At the r2SCAN+rVV10 with HSE06 band edges level, hexagonal Co(0001)/cubic ZnS(111)B, lattice match 2 (remark: this method failed a lab check: a barrier's change between two metals on one substrate) shows an E_c − E_F at the interface of 1.46 eV and an E_F − E_v at the interface of 1.94 eV.
According to r2SCAN+rVV10 with HSE06 band edges, cubic TbHg(110)/cubic GaP(110) (remark: this method failed a lab check: a barrier's change between two metals on one substrate; 4f levels left out) has an E_c − E_F at the interface of 1.01 eV and an E_F − E_v at the interface of 1.21 eV.